Formula	Symmetry	Functional	Volume [Å³ per atom]
NiPtGe₂	Pmc2₁	GGA-PBEsol	14.6